Computed values

crystal; symmetry; case; functional; remark; formation energy from the elements [eV per atom]
Zr3S4Te2; P3m1, trigonal; -; rev-vdW-DF2; -; -1.44
Ga4N3P; Amm2, orthorhombic; -; HSE06 hybrid DFT; doubtful: it includes the strain energy of another functional's geometry; -0.32
Cu2SiTe3; Cc, monoclinic; -; BEEF-vdW; doubtful: it includes the strain energy of another functional's geometry; -0.05
Na2ScAsSe2S2; P2/m, monoclinic; -; r2SCAN meta-GGA; -; -1.24
AlGa3Sn4Se4; Pm, monoclinic; -; PET-MAD-S 1.6 (machine-learned potential); doubtful: it includes the strain energy of another functional's geometry; -0.31
Sn3Si4Ge7; R3m, rhombohedral; ordered, space group R3m, 29% unlike pairs; GGA-PBEsol; -; 0.08
Mo3VTe8; Pmm2; -; HSE06 hybrid DFT; doubtful: it includes the strain energy of another functional's geometry; -0.35
Lu2AuCu; Pmc2_1, orthorhombic; -; r²SCAN+D3(BJ); -; -0.59
In2Ga2S3Te; Pm, monoclinic; -; GGA-PBEsol; -; -0.45
Ga2TeS; R3m, rhombohedral; -; r2SCAN meta-GGA; doubtful: it includes the strain energy of another functional's geometry; -0.55
Ni5InP; P4/mmm, tetragonal; -; r2SCAN meta-GGA; -; -0.33
CdZn3S2Te2; R3m; -; vdW-DF-cx; -; -0.52
In7Zn5; Pmm2, orthorhombic; -; GGA-PBEsol; -; 0.11
Si6H18F2N2Pd; C2/m; -; mBEEF; doubtful: it includes the strain energy of another functional's geometry; -0.24
BaZrPI; R3m; -; GGA-PBEsol; -; -1.18
Sc4GeTe3; Cmmm; Immm order with 42% unlike pairs; MACE-MPA-0 (machine-learned potential); -; -1.12
BaSbO3; C2/m; -; HSE06 hybrid DFT; -; -2.07
In7Ge5; Pmm2, orthorhombic; -; vdW-DF3-opt1; doubtful: it includes the strain energy of another functional's geometry; 0.13
MgAl2PbO6; P-3m1, trigonal; -; SevenNet-l3i5 (machine-learned potential); doubtful: it includes the strain energy of another functional's geometry; -2.12
ZrTiV3Co; R3m, rhombohedral; -; HSE06 hybrid DFT; -; -0.03
Cd3Zn2S2Te3; Imm2; -; PET-MAD-S 1.6 (machine-learned potential); -; -0.67
CaTcF6; Fm-3m, cubic; -; GGA-PBEsol; -; -2.70
AlB4As5; Imm2; -; r2SCAN meta-GGA; -; -0.08
Zr3SiP; Cmcm, orthorhombic; -; HSE06 hybrid DFT; -; -1.08